{"formula": "Na2TmSbTe4", "sg": "P2/m", "xc": "r²SCAN+rVV10", "energy separation ΔE to the next valence band [eV]": 0.85}
{"formula": "Ti₂ON₂", "sg": "#1", "xc": "r²SCAN", "energy separation ΔE to the next valence band [eV]": 0.02}
{"formula": "Nb₃O₇F", "sg": "#65", "xc": "r²SCAN", "energy separation ΔE to the next valence band [eV]": 0.17}
{"formula": "KGeH₂", "sg": "#1", "xc": "r²SCAN", "energy separation ΔE to the next valence band [eV]": 0.85}
{"formula": "Au₂CuRbS₂", "sg": "#12", "xc": "r²SCAN+rVV10", "energy separation ΔE to the next valence band [eV]": 0.37}
{"formula": "LiBiMo2O8", "sg": "I-4", "xc": "r²SCAN", "energy separation ΔE to the next valence band [eV]": 0.95}
{"formula": "C₂₈H₃₆O₂S₄Si₂", "sg": "#2", "xc": "r²SCAN+rVV10", "energy separation ΔE to the next valence band [eV]": 1.05}
{"formula": "Rb2SiTeSeS", "sg": "C2/m", "xc": "r²SCAN+rVV10", "energy separation ΔE to the next valence band [eV]": 0.00}
{"formula": "KAg2ZnF5", "sg": "Immm", "xc": "r²SCAN", "energy separation ΔE to the next valence band [eV]": 0.16}
{"formula": "Cs₄H₂IBr", "sg": "#10", "xc": "r²SCAN+rVV10", "energy separation ΔE to the next valence band [eV]": 0.13}
{"formula": "MoFe2P12", "sg": "Pbcn", "xc": "r²SCAN", "energy separation ΔE to the next valence band [eV]": 0.00}
{"formula": "KNaLiPS4", "sg": "I-4", "xc": "r²SCAN", "energy separation ΔE to the next valence band [eV]": 0.00}